orthorhombic Co3 Ru2 (space group Immm), (110) surface, 8.4 Å thick film | r²SCAN+rVV10 (remark: doubtful: it includes the strain energy of another functional's geometry) | γ_surf 2.65 J/m²
Pd2Se3 (space group Pbcn), (010) surface, 13.0 Å film | PET-OMAD-S (machine-learned potential) | γ_surf 0.67 J/m²
tetragonal Hf1 Rh1 Sc1 Zn1 (space group P4mm), (110) surface, 6.9 Å thick film | PET-OMat-S (machine-learned potential) | γ_surf 1.41 J/m²
triclinic Cu1 O4 Sr1 (space group P-1), (001) surface, 6.1 Å thick film | PBEsol | γ_surf 0.59 J/m²
monoclinic Gd1 Nb1 O4 (space group P2/c), (010) surface, 10.9 Å thick film | r2SCAN | γ_surf 1.38 J/m²
monoclinic Cu2 Hg1 Se1 Si1 Te3 (space group Cm), (010) surface, 12.8 Å thick film | HSEsol (remark: doubtful: it includes the strain energy of another functional's geometry) | γ_surf 0.51 J/m²
monoclinic N2 S2 Se1 Y4 (space group C2/m), (010) surface, 7.6 Å thick film | HISS (remark: doubtful: it includes the strain energy of another functional's geometry) | γ_surf 1.21 J/m²
orthorhombic Cr1 W2 (space group Cmcm), (001) surface, 4.3 Å thick film | r2SCAN | γ_surf 3.26 J/m²
hexagonal Bi2 Pd1 Y6 (space group P-62m), (10-10) surface, 7.2 Å thick film | SOGGA (remark: doubtful: it includes the strain energy of another functional's geometry) | γ_surf 1.00 J/m²
WSi2O6 (space group C2/c), (001) surface, 4.8 Å film | PBEsol | γ_surf 1.36 J/m²
K2Ag2GeS4 (space group Fddd), (001) surface, 15.5 Å film | PET-MAD-S 1.6 (machine-learned potential) | γ_surf 0.24 J/m²
trigonal Ba1 Ca1 Li2 P2 (space group P-3m1), (11-20) surface, 11.0 Å thick film | PBEsol | γ_surf 0.80 J/m²
hexagonal Mn3 Sn1 (space group P6₃/mmc), (0001) surface, 8.5 Å thick film | PET-OMat-S (machine-learned potential) | γ_surf 1.38 J/m²
tetragonal Ir2 La1 Mg4 (space group P4₂/mnm), (001) surface, 10.0 Å thick film | r²SCAN+rVV10 (remark: doubtful: it includes the strain energy of another functional's geometry) | γ_surf 1.41 J/m²
monoclinic As2 Au4 Ba1 (space group C2/m), (100) surface, 12.0 Å thick film | PET-OMat-S (machine-learned potential) | γ_surf 0.47 J/m²
Ir2PdNi (space group R-3m), (11-20) surface, 4.0 Å film | r2SCAN | γ_surf 2.58 J/m²
tetragonal Al1 Hf1 Ir2 Sr1 (space group I-4m2), (100) surface, 17.0 Å thick film | HSE06 (remark: doubtful: it includes the strain energy of another functional's geometry) | γ_surf 1.39 J/m²
rhombohedral N3 Na1 (space group R-3m), (10-10) surface, 7.4 Å thick film | PBEsol | γ_surf 0.43 J/m²
RbAg2Cl3 (space group Immm), (010) surface, 8.2 Å film | r²SCAN+D3(BJ) | γ_surf 0.31 J/m²
monoclinic La5 Sb6 Y1 (space group C2/m), (010) surface, 20.4 Å thick film | HSE06 (remark: doubtful: it includes the strain energy of another functional's geometry) | γ_surf 1.00 J/m²
trigonal Cd1 Mg2 Se4 Zn1 (space group P3m1), (11-20) surface, 10.4 Å thick film | r²SCAN+D3(BJ)-ATM (remark: doubtful: it includes the strain energy of another functional's geometry) | γ_surf 0.49 J/m²
tetragonal Ir2 Sc3 Zn1 (space group P4/mmm), (110) surface, 4.5 Å thick film | r²SCAN+SOC (remark: doubtful: it includes the strain energy of another functional's geometry) | γ_surf 1.54 J/m²
hexagonal As2 Co1 Mo1 (space group P6₃/mmc), (10-10) surface, 11.8 Å thick film | r2SCAN | γ_surf 1.70 J/m²
monoclinic Al3 Ga7 (space group C2/m), (110) surface, 11.5 Å thick film | PET-OMAD-S (machine-learned potential) | γ_surf 0.61 J/m²
tetragonal Ag1 Ba1 Cu1 Sb2 (space group P4/nmm), (100) surface, 9.4 Å thick film | r²SCAN+D3(BJ) | γ_surf 0.85 J/m²
tetragonal Al4 La1 Y5 (space group P4/mmm), (110) surface, 5.0 Å thick film | r2SCAN | γ_surf 1.04 J/m²
trigonal La1 Ni2 Sc1 Si2 (space group P-3m1), (11-20) surface, 8.2 Å thick film | HSE06 (remark: doubtful: it includes the strain energy of another functional's geometry) | γ_surf 1.61 J/m²
Hf3Ir2CuAl3 (space group P-62m), (10-10) surface, 18.6 Å film | HSE06 (remark: doubtful: it includes the strain energy of another functional's geometry) | γ_surf 2.38 J/m²
YTi2Co2 (space group I4/mmm), (100) surface, 12.3 Å film | SevenNet-0 (machine-learned potential) | γ_surf 1.47 J/m²
tetragonal Ta1 W4 (space group I4/m), (100) surface, 14.2 Å thick film | r2SCAN | γ_surf 3.86 J/m²
In5P2Sb3 (space group Immm), (010) surface, 11.5 Å film | r2SCAN | γ_surf 0.24 J/m²
rhombohedral Co2 Ni1 Pd2 (space group R3m), (11-20) surface, 7.8 Å thick film | HSE12s (remark: doubtful: it includes the strain energy of another functional's geometry) | γ_surf 1.19 J/m²